r2SCAN+D4 run on CdH2O2 (Cm, #8) finished: density = 4.93 g/cm³, energy above competing phases = -27 meV/atom; vs lab value: density = 4.81 g/cm³ (γ, monoclinic Im, powder, directly measured density, not X-ray)
r2SCAN meta-GGA run on F6PRb (Pa-3, #205) finished: volume = 14.7 Å³ per atom
HSE06 hybrid DFT run on monoclinic CaFeO3 finished: formation energy = -2.06 eV per atom
r2SCAN meta-GGA run on NaSe2Ti (R-3m, #166) (remark: the magnetic order is undecided) finished: magnetic moment = 0.00 μB per atom
r2SCAN meta-GGA run on AuEuGe (Imm2, #44) finished: largest atomic moment = 6.83 μB, magnetisation = 1.24 T, size of the spin polarisation at Fermi level = 76 %, lead of parallel spins over the best other order = 17 meV per magnetic atom
DFT (PBE) run on BaCu2Se4Sn (Ama2, #40) finished: density = 5.31 g/cm³, energy above competing phases = -6 meV/atom, cohesive energy = 3.57 eV/atom; vs lab value: density = 5.555 g/cm³ (orthorhombic, X-ray density)
HSE06 hybrid DFT run on LiNdS2 (Cm, #8) (remark: 4f levels left out) finished: computed least direct gap = 1.01 eV
r2SCAN+rVV10 run on AlHf5Te2 (I4/mcm, #140) finished: density = 11.93 g/cm³, energy above competing phases = 52 meV/atom, cohesive energy = 5.79 eV/atom, states at Fermi level = 0.78 per eV per atom
r2SCAN meta-GGA run on AgO6Pt3 (Cmmm, #65) finished: volume = 11.7 Å³ per atom
r2SCAN+U run on Co3F4 (Fd-3m, #227) finished: volume = 12.5 Å³ per atom
r2SCAN+D3 run on HgC2H6 (Pnnm, #58) finished: magnetic moment = 0.00 μB per atom
r2SCAN meta-GGA run on AsMnO4 (Cmcm, #63) finished: formation energy = -1.63 eV per atom